DFT results

Q: What does HSE06 on r2SCAN geometries give for heavily Bi-doped Si3Ge (P-4m2) with 3.12% substitution on the Ge sublattice (3.8×10²⁰ cm⁻³) (atomically ordered alloy, neutral dopants on a regular lattice, r2SCAN cell of the dopant-free crystal, SOC off) (remark: this method missed its lab check)?
A: The m*_e,opt of the undoped host in the RBA at matched carrier density is 0.422 m₀ and the unscreened plasma frequency ħω_p (rigid-band model of the undoped host, same electron density) is 1.11 eV.

Task: estimate the TASK on r2SCAN geometries result for heavily Te-doped Si3Ge (P-4m2) with 3.12% substitution on the Ge sublattice (3.8×10²⁰ cm⁻³) (atomically ordered alloy, neutral dopants on a regular lattice, r2SCAN cell of the dopant-free crystal, SOC off) (remark: the same calculation in HSE06 missed its lab check).
Answer: m*_e,opt of the undoped host in the RBA at matched carrier density 0.433 m₀ and unscreened plasma frequency ħω_p (rigid-band model of the undoped host, same electron density) 1.55 eV